compound & space group & system & functional & result \\
\hline
LaLuS3 & Pnma & - & hybrid DFT (HSE06) & theoretical band gap 3.38 eV \\
Er2NiSb2 & R3m & - & DFT (r2SCAN) & ρ 8.77 g/cm3; decomposition energy ΔE_d (compound minus competing phases) 15 meV atom⁻¹; density of states at the Fermi level 0.14 per eV per atom \\
BaBe(OH)4 & P4bm & - & r2SCAN+rVV10 & magnetic moment 0.00 Bohr magnetons per atom \\
Ti2Ni3Al & P-3m1 & - & DFT-PBE & shear modulus μ 53.7 GPa; Young's modulus of elasticity 145 GPa \\
Cs2AgCuO2 & Amm2 & - & hybrid DFT (HSE06) & theoretical band gap 2.23 eV \\
RbGaF4 & Pmmn & - & DFT (r2SCAN) & theoretical band gap 6.61 eV \\
RbZnSb & P6_3/mmc & - & r2SCAN+rVV10 & compression modulus 30 GPa \\
GdOs2Si2 & I4/mmm & - & DFT-PBE & magnetic moment 1.42 Bohr magnetons per atom \\
Li11Co6O18 & P1 & - & r2SCAN+U & formation energy -1.59 eV atom⁻¹ \\
Ni3RhBe4 & Im-3m & - & DFT-PBE & formation energy -0.54 eV atom⁻¹ \\
Li2MgSnS4 & P4_122 & - & DFT (r2SCAN) & volume per atom 18.0 Å³/atom \\
FeCrF6 & Fm-3m & - & r2SCAN+U & largest site-resolved magnetic moment 4.11 Bohr magnetons; magnetization 0.21 T; ferromagnetic stabilization energy relative to the lowest competing magnetic order -5.2 meV per magnetic atom \\
Mg6ZnMnO8 & P4/mmm & - & r2SCAN+U & magnetic moment 0.00 Bohr magnetons per atom \\
Li2PdGe2 & I4_1/amd & - & DFT (r2SCAN) & magnetic moment 0.00 Bohr magnetons per atom \\
NaFeF3 & R-3 & - & DFT-PBE & magnetic moment 0.00 Bohr magnetons per atom \\
Na2Ni2O4I & Cm & - & DFT (r2SCAN) & ρ 4.33 g/cm3; decomposition energy ΔE_d (compound minus competing phases) 32 meV atom⁻¹; cohesive energy 3.95 eV atom⁻¹ \\
Mn5VO8 & C2/m & - & r2SCAN+U & ρ 4.79 g/cm3 \\
Ca2SiSe4 & Fddd & - & HSEsol & magnetic moment 0.00 Bohr magnetons per atom \\
YTiOs & P4/nmm & - & DFT-PBE & volume per atom 20.9 Å³/atom \\
SmPtSi & P6_3/mmc & - & DFT-PBE & volume per atom 21.0 Å³/atom \\
BaAg3Al2 & P6/mmm & - & DFT (r2SCAN) & ρ 6.52 g/cm3; decomposition energy ΔE_d (compound minus competing phases) 110 meV atom⁻¹; cohesive energy 3.15 eV atom⁻¹; density of states at the Fermi level 0.59 per eV per atom \\
MgCrP2O7 & P2 & double counting: following, kelvin: 600 & PBEsol+DMFT at 600 K & percentage of magnetic-ion-derived states at the poorer edge of the DMFT gap E_g, reported as 0 if E_g is zero or set by a wide band 78 %; site-averaged persistent magnetic moment μ_Cr in DMFT 3.9 Bohr magnetons \\
LuBi(BO3)2 & C2/m & - & hybrid DFT (HSE06) & theoretical lowest direct bandgap 5.14 eV \\
BaAgSn & P-6m2 & - & DFT (r2SCAN) & shear modulus μ 20 GPa; Young's modulus of elasticity 51 GPa \\